DFT results

Q: What does r2SCAN give for CaPdGa2Si (I4mm)?
A: The electronic DOS in a window of about ±0.2 eV centered on the Fermi energy is 0.323 states/eV per atom.